Calculated properties

Q: What does r²SCAN give for a neutral gallium-on-aluminum antisite defect (8-fold site) in monoclinic Au3GaAl2 [P2_1/m] (24 atoms per supercell)?
A: The near-Fermi-level density of states (DOS, window half-width ≈ 0.4 eV) is 0.255 states/eV per atom.

Q: What does HSE06 give for the (110) monoclinic WIr3Co2 surface [C2/m] (slab thickness = 7.6 Å)?
A: The calculated Eg is 0.00 eV.

Task: estimate the r²SCAN result for a niobium-for-tantalum substitution in tetragonal HfTaN [P4/nmm] (substitution level 1/8).
Answer: a-axis lattice constant 3.303 Å, lattice parameter c 7.744 Å, mean nearest-neighbor distance dNN of the dopant site 2.178 Å and per-atom volume change ΔV/V0 -0.035 %

Task: estimate the r²SCAN result for rhombohedral LiSr3IrO6 [R-3c].
Answer: a-axis lattice constant 9.633 Å and lattice parameter c 11.11 Å

Task: estimate the HSE06 result for the (0001) surface of Ta2Mo3 [R-3m] (4.6 Å film).
Answer: near-Fermi-level density of states (DOS, window half-width ≈ 0.2 eV) 0.780 states/eV per atom

Task: estimate the MS-PBEl result for monoclinic Cs2RbKCd4P4 [C2/m].
Answer: calculated Eg 0.59 eV

Q: What does mTASK give for trigonal TiP2O6F2 [P-3m1] (remark: doubtful)?
A: The CBM effective mass is 1.64 m_0.

Task: estimate the r2SCAN+D3(BJ) result for a 2D sheet of orthorhombic Sn2S3Te [Pmc2_1] (layer number N = 1) (remark: doubtful).
Answer: valence band maximum below the vacuum level 5.83 eV

Task: estimate the LDA result for a bismuth-for-tin substitution in hexagonal Zr5BSn3 [P6_3/mcm] (substitution level 1/12) (remark: doubtful: it includes the strain energy of another functional's geometry).
Answer: energy of substitution 0.23 eV

Task: estimate the BLYP result for an arsenic-for-sulfur substitution (site 1 of 3) in trigonal MgZn5S3Te3 [P3m1] (substitution level 1/9).
Answer: calculated largest Eg near the Fermi energy 0.421 eV and calculated E_LUMO − E_HOMO 0.000 eV

Task: estimate the r2SCAN+rVV10 result for the (100) tetragonal CaScSe2 surface [P4/nmm] (slab thickness = 4.0 Å).
Answer: calculated Eg 0.00 eV

Q: What does r²SCAN give for an aluminum-for-cadmium substitution (site 4 of 5) in monoclinic Cd5S2Se3 [Cm] (substitution level 1/15)?
A: The a-axis lattice constant is 7.379 Å, the length of lattice vector b is 4.263 Å, the lattice parameter c is 17.49 Å, the average distance from the dopant site to its 4 nearest neighbors is 2.343 Å and the per-atom volume change ΔV/V0 is -0.627 %.